Calculated properties

| Crystal | Symmetry | System | Functional | Result |
|---|---|---|---|---|
| rhombohedral LiIrBi2O6 | R3 | -1.2% isotropic strain within the (11-20) plane | DFT-r2SCAN | lowest ω_opt(Γ) (< 0 if imaginary) 91.48 cm^-1 |
| trigonal In3GaAl2As6 | P3m1 | - | PET-MAD-S 1.6+D3(BJ) (machine-learned potential) | lowest ω_opt(Γ) (< 0 if imaginary) 31.41 cm^-1; orientation-averaged phonon thermal conductivity at room temperature 16.82 W/m·K; κ_lat ⊥ c at room temperature 19.45 W/m·K; lattice thermal conductivity in the c direction at room temperature 11.56 W/m·K; mean phonon thermal conductivity κph at room temperature, excluding phonon-isotope scattering 16.90 W/m·K |
| monoclinic Li2WOF5 | Cm | - | DFT-r2SCAN | lowest ω_opt(Γ) (< 0 if imaginary) 172.1 cm^-1 |
| trigonal GaB2P2Sb | P3m1 | - | PET-MAD-S 1.6 (machine-learned potential) | lowest ω_opt(Γ) (< 0 if imaginary) 88.83 cm^-1; orientation-averaged phonon thermal conductivity at room temperature 66.72 W/m·K; κ_lat ⊥ c at room temperature 71.82 W/m·K; lattice thermal conductivity in the c direction at room temperature 56.53 W/m·K; mean phonon thermal conductivity κph at room temperature, excluding phonon-isotope scattering 74.09 W/m·K |
| cubic SrCaAgAs | F-43m | - | DFT-PBEsol | lowest ω_opt(Γ) (< 0 if imaginary) 75.26 cm^-1 |
| rhombohedral SnSb2Te4 | R-3m | - | rVV10 | lowest ω_opt(Γ) (< 0 if imaginary) 32.94 cm^-1 |
| monoclinic Cd3HgSTe3 | Pm | - | DFT-HSE06 | lowest ω_opt(Γ) (< 0 if imaginary) 24.33 cm^-1 |
| hexagonal YCuIn | P63/mmc | - | MACE-MPA-0 (machine-learned potential) | lowest ω_opt(Γ) (< 0 if imaginary) -60.99 cm^-1 |